rev-vdW-DF2 gives CdSnSbBi (Pmm2, No. 25) (-3% (100) biaxial strain, out-of-plane dimension fixed) a mean nearest-neighbor separation of 3.023 Å, a minimum first-shell coordination distance d_min of Sn of 2.990 Å and a largest Sn–ligand distance in the first coordination shell of 3.548 Å.
r²SCAN predicts that RbTa2O5 (Pmmn) (on the lattice of RbV2O5) has a mean nearest-neighbor separation of 1.970 Å and an average distance from the Ta site to its 5 nearest neighbors of 1.954 Å.
GGA-PBE predicts that Sc3PbC (Pm-3m, No. 221) (+1.5% (001) biaxial strain, out-of-plane dimension fixed) has a mean nearest-neighbor separation of 2.488 Å, a minimum first-shell coordination distance d_min of Sc of 2.280 Å and a largest Sc–ligand distance in the first coordination shell of 2.314 Å.
r²SCAN gives KAgCl2 (P-3m1, No. 164) (keeping the RbAgCl2 lattice) a mean nearest-neighbor separation of 2.947 Å and an average distance from the K site to its 8 nearest neighbors of 3.294 Å.
GGA-PBEsol predicts that Nb2AlC MAX phase (P63/mmc) (+2% biaxial strain in the (11-20) plane, other dimensions held) has a mean nearest-neighbor separation of 2.363 Å, a minimum first-shell coordination distance d_min of Nb of 2.178 Å and a largest Nb–ligand distance in the first coordination shell of 2.194 Å.
rev-vdW-DF2 predicts that ordered Ta0.5Nb0.5Te2 (P-6m2, No. 187) (+2% (0001) biaxial strain, out-of-plane dimension fixed) has a mean nearest-neighbor separation of 2.820 Å, a minimum first-shell coordination distance d_min of Ta of 2.819 Å and a largest Ta–ligand distance in the first coordination shell of 2.819 Å.
GGA-PBEsol predicts that ordered Sc2Se1.5Te1.5 (C2, No. 5) (under +2.4% shear between [010] and [001]) has a mean nearest-neighbor separation of 2.711 Å, a minimum first-shell coordination distance d_min of Te of 2.827 Å and a largest Te–ligand distance in the first coordination shell of 2.946 Å.
r²SCAN gives BaPbO3 (Pm-3m, No. 221) (keeping the BaMoO3 lattice) a mean nearest-neighbor separation of 2.188 Å and an average distance from the Pb site to its 6 nearest neighbors of 2.021 Å.
GGA-PBEsol gives InAu2N (P4/mmm, No. 123) (keeping the NaAu2N lattice) a mean nearest-neighbor separation of 2.164 Å and an average distance from the In site to its 2 nearest neighbors of 2.438 Å.
GGA-PBEsol gives rutile HfO2 a mean nearest-neighbor separation of 2.087 Å, a lattice parameter along the a axis of 4.839 Å, a c of 3.215 Å and an average distance from the Hf site to its 6 nearest neighbors of 2.089 Å.
GGA-PBEsol gives an atomically thin sheet of BiSbTe3 (biaxial in-plane strain ε = -3%) a mean nearest-neighbor separation of 3.003 Å, a thickness excluding van der Waals radii of 7.708 Å, a minimum first-shell coordination distance d_min of Bi of 3.015 Å and a largest Bi–ligand distance in the first coordination shell of 3.185 Å.
GGA-PBEsol predicts that Ba2PbO4 (Pbam, No. 55) (keeping the Sr2PbO4 lattice) has a mean nearest-neighbor separation of 2.252 Å and an average distance from the Ba site to its 7 nearest neighbors of 2.606 Å.
LDA gives Ti2N (I41/amd) (on the lattice of Mo2N) a mean nearest-neighbor separation of 1.939 Å and an average distance from the Ti site to its 3 nearest neighbors of 2.045 Å.
GGA-PBE predicts that an atomically thin sheet of TiSeTe (keeping the HfSeTe lattice) has a mean nearest-neighbor separation of 2.670 Å, a thickness excluding van der Waals radii of 3.071 Å and an average distance from the Ti site to its 6 nearest neighbors of 2.716 Å.
GGA-PBEsol predicts that a sheet of GeSSe (+0.8% biaxial strain in its plane) (remark: doubtful: the cell may not be fully relaxed) has a mean nearest-neighbor separation of 2.470 Å and a thickness excluding van der Waals radii of 2.879 Å.
GGA-PBE gives CdHgAsCl (P3m1, No. 156) (keeping the CdHgPCl lattice) a mean nearest-neighbor separation of 2.597 Å and an average distance from the As site to its 4 nearest neighbors of 2.554 Å.